Computed values

Calculations on Y₂PdAg (#123) with DFT (PBEsol) yield a bulk modulus of 86 GPa.